P21/c-phase HfO₂ with 75% Zr on cation sites, the dopants filling adjacent cation planes in turn, with the plane normal along the polar phase's b axis, no applied stress or strain, modeled with a Zr₂₄Hf₈O₆₄ cell
functional: r2SCAN
remark: not checked against measurements
E − E_Pca2_1: -52.9 meV per formula unit

tetragonal (P42/nmc) Hf0.5Zr0.5O2 with Y on 3.12% of the cation sites, Gd on 3.12% of the cation sites and compensating vacancies on 1.56% of the O sites, stress-free, one quasi-random Hf15Zr15YGdO63 cell
functional: HSE06 on r²SCAN+rVV10 geometries
remark: the same calculation in r2SCAN+rVV10 missed its lab check
E − E_Pca2_1: 23.0 meV per formula unit

Gd+Ta co-substituted HfO₂ with the tetragonal P42/nmc structure (cation-site fractions: 3.12% Gd, 3.12% Ta), 0 GPa, Hf₃₀GdTaO₆₄ quasirandom supercell, single configuration
functional: LDA
remark: the same calculation in r2SCAN+rVV10 missed its lab check
E − E_Pca2_1: 60.2 meV per formula unit

antipolar orthorhombic (Pbca) HfO2 with Y on 6.25% of the cation sites and compensating vacancies on 1.56% of the O sites, with the dopants filling adjacent cation planes in turn, normal to the polar phase's b axis, no applied stress or strain, modeled with a Hf₃₀Y₂O₆₃ cell
functional: PBEsol
remark: not checked against measurements
E − E_Pca2_1: -14.0 meV per formula unit

tetragonal (P42/nmc) HfO2 with Ce on 12.5% of the cation sites, with the dopants clustered on neighbouring sites, stress-free, Hf28Ce4O64 cell
functional: HSE06 on r²SCAN+rVV10 geometries
remark: the same calculation in r2SCAN+rVV10 missed its lab check; the tetragonal cell is distorted, and is tetragonal only on average
E − E_Pca2_1: 48.7 meV per formula unit

cation-anion co-doped Hf₀.₅Zr₀.₅O₂ (Y on 6.25% of metal sites, F on 3.12% of anion sites) in the antipolar orthorhombic Pbca phase, 0 GPa, Hf₁₅Zr₁₅Y₂O₆₂F₂ quasirandom supercell, single configuration
functional: LDA
remark: not checked against measurements
E − E_Pca2_1: -13.6 meV per formula unit

antipolar orthorhombic ZrO₂ (Pbca) with 3.12 cat.% La, 3.12 cat.% Y and charge-compensating oxygen vacancies (1.56% of O sites), 0 GPa, Zr₃₀LaYO₆₃ quasirandom supercell, single configuration
functional: LDA
remark: not checked against measurements
E − E_Pca2_1: -11.2 meV per formula unit

lutetium-doped ZrO₂, antipolar orthorhombic phase (Pbca), 12.5% of cation sites doped, 3.12% of oxygen sites vacant as compensation, 0 GPa, Zr₂₈Lu₄O₆₂ quasirandom supercell, single configuration
functional: PBEsol
remark: not checked against measurements
E − E_Pca2_1: -10.1 meV per formula unit

yttrium and niobium co-doped HfO₂, antipolar orthorhombic phase (Pbca), at 12.5% and 12.5% of cation sites, respectively, 0 GPa, Hf₂₄Y₄Nb₄O₆₄ quasirandom supercell, single configuration
functional: r²SCAN+rVV10
remark: not checked against measurements
E − E_Pca2_1: -14.7 meV per formula unit

tetragonal ZrO₂ in P42/nmc with Mo at 12.5% of the cation sites and cation vacancies at 6.25% of the cation sites for charge neutrality, 0 GPa, Zr₂₆Mo₄O₆₄ quasirandom supercell, single configuration
functional: r²SCAN+rVV10
remark: this method missed its lab check; the tetragonal cell is distorted, and is tetragonal only on average
E − E_Pca2_1: -6.5 meV per formula unit

antipolar orthorhombic (Pbca) HfO2 with Nd on 12.5% of the cation sites and compensating vacancies on 3.12% of the O sites, stress-free, one quasi-random Hf28Nd4O62 cell
functional: r²SCAN+rVV10
remark: not checked against measurements; the polar phase is strongly distorted
E − E_Pca2_1: -5.7 meV per formula unit

tetragonal (P42/nmc) HfO2 with Al on 6.25% of the cation sites, Ti on 3.12% of the cation sites and compensating vacancies on 1.56% of the O sites, stress-free, one quasi-random Hf29Al2TiO63 cell
functional: r2SCAN
remark: the same calculation in r2SCAN+rVV10 missed its lab check; the tetragonal cell is distorted, and is tetragonal only on average
E − E_Pca2_1: -2.9 meV per formula unit

Ce-doped tetragonal HfO₂ (P42/nmc) with 18.8% of the cation sites substituted, 0 GPa, Hf₂₆Ce₆O₆₄ quasirandom supercell, single configuration
functional: r²SCAN+rVV10
remark: this method missed its lab check; the tetragonal cell is distorted, and is tetragonal only on average
E − E_Pca2_1: 16.7 meV per formula unit

Ce-doped tetragonal HfO₂ (P42/nmc) with 3.12% of the cation sites substituted, 0 GPa, Hf₃₁CeO₆₄ quasirandom supercell, single configuration
functional: r2SCAN
remark: the same calculation in r2SCAN+rVV10 missed its lab check
E − E_Pca2_1: 75.7 meV per formula unit

antipolar orthorhombic (Pbca) HfO2 with Sc on 6.25% of the cation sites, compensating vacancies on 1.56% of the O sites and uncompensated vacancies on 1.56% of the O sites, stress-free, one quasi-random Hf30Sc2O62 cell
functional: LDA
remark: not checked against measurements
E − E_Pca2_1: -14.0 meV per formula unit

monoclinic (P21/c) ZrO₂:Ce, 12.5% cation substitution, dopants in successive adjacent cation planes perpendicular to the polar phase's c direction, no applied stress or strain, modeled with a Zr₂₈Ce₄O₆₄ cell
functional: PBEsol
remark: not checked against measurements
E − E_Pca2_1: -25.9 meV per formula unit

ZrO₂ with the monoclinic P21/c structure, Sb acceptors on 12.5% of the cation sublattice, O-site vacancies (3.12%) providing charge compensation, 0 GPa, Zr₂₈Sb₄O₆₂ quasirandom supercell, single configuration
functional: r²SCAN+rVV10
remark: not checked against measurements
E − E_Pca2_1: -15.4 meV per formula unit

tetragonal (P42/nmc) ZrO2 with Al on 12.5% of the cation sites and F on 6.25% of the anion sites, stress-free, one quasi-random Zr28Al4O60F4 cell
functional: r2SCAN
remark: the same calculation in r2SCAN+rVV10 missed its lab check; the polar phase is strongly distorted; a more distorted form of the stress-free polar phase is lower
E − E_Pca2_1: -26.4 meV per formula unit

monoclinic (P21/c) Hf0.5Zr0.5O2 with Lu on 18.8% of the cation sites and compensating vacancies on 4.69% of the O sites, stress-free, one quasi-random Hf13Zr13Lu6O61 cell
functional: PBEsol
remark: not checked against measurements; the polar phase is strongly distorted; the monoclinic phase is strongly distorted
E − E_Pca2_1: -29.9 meV per formula unit

HfO₂:La,Ta (6.25 and 6.25 cat%, respectively) in the monoclinic P21/c phase, 0 GPa, Hf₂₈La₂Ta₂O₆₄ quasirandom supercell, single configuration
functional: HSE06 on r²SCAN+rVV10 geometries
remark: not checked against measurements
E − E_Pca2_1: -49.3 meV per formula unit

antipolar orthorhombic ZrO₂ (Pbca) with 6.25 cat.% Gd, 3.12 cat.% Ge and charge-compensating oxygen vacancies (1.56% of O sites), 0 GPa, Zr₂₉Gd₂GeO₆₃ quasirandom supercell, single configuration
functional: HSE06 on r²SCAN+rVV10 geometries
remark: not checked against measurements
E − E_Pca2_1: 2.0 meV per formula unit

antipolar orthorhombic (Pbca) ZrO₂ doped with 3.12 cat.% Si, 0 GPa, Zr₃₁SiO₆₄ quasirandom supercell, single configuration
functional: HSE06 on r²SCAN+rVV10 geometries
remark: not checked against measurements
E − E_Pca2_1: 8.9 meV per formula unit

HfO₂ in the tetragonal P42/nmc structure with Ta replacing 3.12% of the cations and N replacing 1.56% of the anions, 0 GPa, Hf₃₁TaO₆₃N quasirandom supercell, single configuration
functional: LDA
remark: the same calculation in r2SCAN+rVV10 missed its lab check; the tetragonal cell is distorted, and is tetragonal only on average
E − E_Pca2_1: 71.3 meV per formula unit

lead-doped ZrO₂, antipolar orthorhombic phase (Pbca), 3.12% of cation sites doped, 1.56% of oxygen sites vacant as compensation, 0 GPa, Zr₃₁PbO₆₃ quasirandom supercell, single configuration
functional: PBEsol
remark: not checked against measurements
E − E_Pca2_1: -8.4 meV per formula unit

antipolar orthorhombic Hf₀.₅Zr₀.₅O₂ (space group Pbca) with substitutional germanium at 3.12% of cation sites and charge-uncompensated vacancies at 3.12% of O sites, 0 GPa, Zr₁₆Hf₁₅GeO₆₂ quasirandom supercell, single configuration
functional: PBEsol
remark: not checked against measurements
E − E_Pca2_1: -3.1 meV per formula unit

In+Ta co-substituted HfO₂ with the tetragonal P42/nmc structure (cation-site fractions: 3.12% In, 3.12% Ta), 0 GPa, Hf₃₀InTaO₆₄ quasirandom supercell, single configuration
functional: r2SCAN
remark: the same calculation in r2SCAN+rVV10 missed its lab check; the tetragonal cell has distorted in this method
E − E_Pca2_1: 74.9 meV per formula unit

Ce-doped tetragonal HfO₂ (P42/nmc) with 9.38% of the cation sites substituted, 0 GPa, Hf₂₉Ce₃O₆₄ quasirandom supercell, single configuration
functional: r2SCAN
remark: the same calculation in r2SCAN+rVV10 missed its lab check
E − E_Pca2_1: 59.7 meV per formula unit

non-polar orthorhombic (Pbcn) HfO2 with Ti on 3.12% of the cation sites, stress-free, one quasi-random Hf31TiO64 cell
functional: r²SCAN+rVV10
remark: not checked against measurements
E − E_Pca2_1: 55.5 meV per formula unit

tetragonal (P42/nmc) Hf0.5Zr0.5O2 with Y on 6.25% of the cation sites, Sc on 6.25% of the cation sites and compensating vacancies on 3.12% of the O sites, stress-free, one quasi-random Hf14Zr14Y2Sc2O62 cell
functional: r2SCAN
remark: the same calculation in r2SCAN+rVV10 missed its lab check; the polar phase is strongly distorted
E − E_Pca2_1: 1.6 meV per formula unit

6.25 cat.% Al-doped monoclinic (P21/c) HfO₂ with charge-compensating vacancies on 1.56% of the oxygen sites and the dopants filling consecutive cation planes perpendicular to the c axis of the polar phase, no applied stress or strain, modeled with a Hf₃₀Al₂O₆₃ cell
functional: r²SCAN+rVV10
remark: not checked against measurements
E − E_Pca2_1: -36.5 meV per formula unit

ZrO₂:Ce (9.38 cat%) in the monoclinic P21/c phase, 0 GPa, Zr₂₉Ce₃O₆₄ quasirandom supercell, single configuration
functional: r²SCAN+rVV10
remark: not checked against measurements
E − E_Pca2_1: -13.4 meV per formula unit

P42/nmc tetragonal Hf₀.₅Zr₀.₅O₂, Er on 18.8% of cation sites, compensating O vacancies on 4.69% of O sites, 0 GPa, Hf₁₃Zr₁₃Er₆O₆₁ quasirandom supercell, single configuration
functional: PBEsol
remark: the same calculation in r2SCAN+rVV10 missed its lab check; the polar phase is strongly distorted; a more distorted form of the stress-free polar phase is lower; the tetragonal cell is distorted, and is tetragonal only on average; nearer to cubic than to tetragonal
E − E_Pca2_1: -65.8 meV per formula unit